Within MEAM (force field), a (0001)-oriented hcp Mn surface (P6$_{3}$/mmc, hexagonal) (slab thickness = 16.1 Å) is found to have a surface energy of 1.3 J/m².
Within PBE, a (100)-oriented Co1 Ir1 Si2 Y1 surface (I$\bar{4}$m2, tetragonal) (slab thickness = 7.9 Å) is found to have a surface energy of 2.1 J/m².
Within PET-OMat-S (machine-learned potential), the (110) surface of VCoSi (F-43m) (9.6 Å film) is found to have a surface energy of 2.5 J/m².
a (11$\bar{2}$0)-oriented Ir1 Ru1 surface (P$\bar{6}$m2, hexagonal) (slab thickness = 5.4 Å) was studied in PBEsol, where its surface energy equals 3.7 J/m².
a (110)-oriented NbFeSb half-Heusler surface (slab thickness = 10.4 Å) was studied in LDA (remark: doubtful: it includes the strain energy of another functional's geometry), where its surface energy equals 2.4 J/m².
a (11$\bar{2}$0)-oriented ordered Zr$_{0.5}$Ti$_{0.5}$N surface (R$\bar{3}$m, rhombohedral) (slab thickness = 7.8 Å) was studied in PBEsol, where its surface energy equals 2.9 J/m².
Within PBE, a (001)-oriented Ag7 Ca2 surface (Cmcm, orthorhombic) (slab thickness = 14.3 Å) is found to have a surface energy of 0.7 J/m².
Within MACE-MPA-0+D3(BJ) (machine-learned potential), a (010)-oriented ordered Mg$_{0.25}$Zn$_{0.75}$O surface (Cm, monoclinic) (slab thickness = 8.1 Å) is found to have a surface energy of 1.4 J/m².
Within PET-OMat-S+D3(BJ) (machine-learned potential), a (110)-oriented N2 O1 Si2 surface (Cmc2$_{1}$, orthorhombic) (slab thickness = 4.7 Å) is found to have a surface energy of 2.1 J/m².
a (010)-oriented Pd1 Si2 Ti1 surface (P2$_{1}$/m, monoclinic) (slab thickness = 5.3 Å) was studied in PBEsol, where its surface energy equals 1.6 J/m².
The (100) surface of C11b NbSi2 (I4/mmm) (6.6 Å film) was studied in r2SCAN, where its surface energy equals 2.3 J/m².
Within CHGNet 0.3.0 (machine-learned potential), a (010)-oriented ordered Mo$_{0.75}$W$_{0.25}$Si$_{2}$ surface (Immm, orthorhombic) (slab thickness = 11.8 Å) is found to have a surface energy of 0.6 J/m².
Within SCAN, a (110)-oriented half-Heusler TaFeSb surface (slab thickness = 18.9 Å) (remark: doubtful: it includes the strain energy of another functional's geometry) is found to have a surface energy of 2.4 J/m².
The (110) surface of chalcopyrite AgGaS2 (I-42d) (18.0 Å film) was studied in SevenNet-l3i5 (machine-learned potential), where its surface energy equals 0.4 J/m².
a (100)-oriented As1 In5 N2 P2 surface (I$\bar{4}$m2, tetragonal) (slab thickness = 7.9 Å) was studied in SevenNet-0 (machine-learned potential), where its surface energy equals 0.5 J/m².
Within PBE, a (010)-oriented ordered Hf$_{0.5}$Zr$_{0.5}$O$_{2}$ surface (Pmmn, orthorhombic) (slab thickness = 3.6 Å) is found to have a surface energy of 0.8 J/m².
a (101)-oriented In1 K1 Te2 surface (I4/mcm, tetragonal) (slab thickness = 5.5 Å) was studied in PBE (remark: doubtful: it includes the strain energy of another functional's geometry), where its surface energy equals 0.1 J/m².
Within PET-OMAD-S (machine-learned potential), the (010) surface of WMo2 (Cmmm) (6.7 Å film) is found to have a surface energy of 3.3 J/m².
The (110) surface of Ni2MnIn (Fm-3m) (4.3 Å film) was studied in PBE, where its surface energy equals 1.3 J/m².
a (110)-oriented Fe2 Ni1 surface (Cmme, orthorhombic) (slab thickness = 4.6 Å) was studied in PET-OMat-S (machine-learned potential) (remark: doubtful: the cells may differ in a second way, such as a distortion that only some of them made, so their differences needn't come from the stated change), where its surface energy equals 2.4 J/m².
Within PBE, a (100)-oriented O4 Si1 Zr1 surface (I$\bar{4}$m2, tetragonal) (slab thickness = 3.8 Å) is found to have a surface energy of 0.6 J/m².
Within PBEsol, a (100)-oriented ordered Mg$_{0.2}$Zn$_{0.8}$O surface (I$\bar{4}$, tetragonal) (slab thickness = 14.4 Å) is found to have a surface energy of 1.8 J/m².
a (100)-oriented anatase HfO$_{2}$ surface (slab thickness = 8.0 Å) was studied in CHGNet 0.3.0 (machine-learned potential), where its surface energy equals 0.9 J/m².
Within PBE, a (100)-oriented In1 Sb1 surface (Imm2, orthorhombic) (slab thickness = 11.2 Å) (remark: doubtful: it includes the strain energy of another functional's geometry) is found to have a surface energy of 0.3 J/m².